Computed values

We ran DFT-HSE06 on Zr substituting for Ti in Ti2Nb3Ge3 (P63/mcm) (1 in 8) and found that its substitution energy is 0.56 eV.
We ran vdW-DF2 on a neutral zirconium monovacancy in ZrZnGa₂ (P4/mmm) (32-atom cell, μ_i = μ_i(pure element)) (remark: doubtful: it includes the strain energy of another functional's geometry) and found that its formation energy is 0.98 eV.
When Ca substituting for Rb in RbKAuSb (P21/m) (1 in 8) is calculated with AM05 (remark: doubtful: it includes the strain energy of another functional's geometry), the substitution energy is 0.55 eV.
We ran rev-vdW-DF2 on a neutral lithium monovacancy in NaLi₂AcP₂ (P3̄m1) (54-atom cell, μ_i = μ_i(pure element)) (remark: doubtful: it includes the strain energy of another functional's geometry) and found that its formation energy is 1.69 eV.
We ran DFT-HSE06 on a neutral fluorine monovacancy (site 1 of 2) in Li₂CrF₆ (P4₂/mnm) (supercell size: 36 atoms) and found that its computed gap between filled and empty levels is 0.473 eV, its net spin moment of the cell is 9 μB and its largest spin moment on one atom is 2.802 μB.
When the (001) facet of CsAu₂F₇ (C2/c) (12.6 Å thick film) is calculated with r2SCAN+D3(BJ)-ATM, the computed smallest direct gap is 2.433 eV.
When Ta₅W₄Ru (P4/mmm) is calculated with SCAN+rVV10, the density of states within about 0.2 eV of the Fermi level is 0.470 states/eV per atom.
We ran mTASK on a neutral Ca-on-Sn antisite in CaZnSn (F-43m) (24-atom cell) and found that its density of states within about 0.4 eV of the Fermi level is 0.248 states/eV per atom.
We ran DFT-PBEsol on a neutral silver-on-palladium antisite (site 4 of 4) in PtPd₉Ag₂ (P4/mmm) (24-atom cell, μ_i = μ_i(pure element)) and found that its formation energy is 0.00 eV.
We ran N12 on the (101) surface of scheelite-type YVO4 (I41/a) (4.6 Å film) and found that its electron affinity is 3.40 eV.
When Nb2MoW5 (Immm) is calculated with MACE-MPA-0 (machine-learned potential), the formation energy is -0.05 eV/atom.
We ran DFT-HSE06 on a neutral Ca-on-Mg antisite in CaMgLa2 (P4mm) (32-atom cell, from the pure elements) (remark: doubtful: it includes the strain energy of another functional's geometry) and found that its formation energy is 0.51 eV.
When the (010) surface of Mg2LaPt (Cmcm) (5.2 Å film) is calculated with DFT-r2SCAN, the surface energy is 0.86 J/m2.
We ran DFT-HSE06 on the (110) facet of Mn₂ZnGa (Fm3̄m) (6.2 Å thick film) and found that its work function is 4.30 eV.
When a film with its surfaces parallel to the (100) planes of V₃C (~8 Å thick, outermost V replaced by W) is calculated with DFT-r2SCAN, the work function is 4.78 eV.
When the (110) facet of CrRu₅Al₄ (P4/mmm) (6.3 Å thick film) is calculated with r2SCAN+rVV10 (remark: doubtful), the magnetic moment is 0.11 μB/atom.
When a neutral tin monovacancy in CrRh₆Sn (P4/mmm) (32-atom cell, μ_i = μ_i(pure element)) is calculated with DFT-PBEsol, the formation energy is 3.78 eV.
We ran DFT-HSE06 on a mercury atom occupying a cadmium lattice site in RuCd₂C₆N₆ (P3̄1m) (1 of 6 replaced) and found that its computed widest gap near the Fermi level is 3.478 eV and its computed gap between filled and empty levels is 3.478 eV.
When a hafnium atom occupying a titanium lattice site (next to 4 Co, 6 Ti and 4 W) in Ti₄WCo₃ (P4/mmm) (1 of 16 replaced) is calculated with HISS, the density of states within about 0.4 eV of the Fermi level is 0.565 states/eV per atom.
We ran DFT-PBEsol on a nanosheet of niobium oxydibromide and found that its electron affinity is 4.83 eV.
When TiWO₅ (Pmm2) is calculated with DFT-PBEsol, the density of states within about 0.4 eV of the Fermi level is 0.119 states/eV per atom.
We ran DD-PBE0 on a neutral Y vacancy in YSc2In3N6 (P4/mmm) (48-atom cell) and found that its computed widest gap near the Fermi level is 0.988 eV, its computed gap between filled and empty levels is 0.000 eV, its net spin moment of the cell is 1 μB and its largest spin moment on one atom is 0.101 μB.
When Mn9Fe3Co2Ge2 (Pm) is calculated with DFT-r2SCAN (remark: doubtful), the formation energy is -0.06 eV/atom.
When Fe₅CoAu₂N₂ (I4/mmm) is calculated with DFT-PBEsol, the formation energy is -0.15 eV/atom.